Compound	Symmetry	Method	Shear modulus [GPa]	Young's modulus [GPa]
SnMg30Se32	Amm2	r2SCAN+rVV10	45	110
VMg2S3	P-3m1	r2SCAN+rVV10	60	146
SbP4	P2/m	r2SCAN+rVV10	21	53
HfSnO3	R-3	r2SCAN+rVV10	25	63
Pt3Th	Pm-3m	r2SCAN	40	112
iron diboride (FeB2)	Pmma	r2SCAN	167	400
Hf15Sc13N29	P1	r2SCAN+rVV10	185	445
MnZrGe	P4/nmm	r2SCAN	79	195